DFT results

1. SrSc2Si3O10 in P21/m, at 600 K: DFT-r2SCAN 50% thermal conductivity accumulation frequency at 100 nm grain size 79 1/cm, 90% thermal conductivity accumulation frequency at 100 nm grain size 374 1/cm
2. C-type Pm2O3, 600 K: DFT-r2SCAN 50% thermal conductivity accumulation frequency at 100 nm grain size 56 1/cm, 90% thermal conductivity accumulation frequency at 100 nm grain size 135 1/cm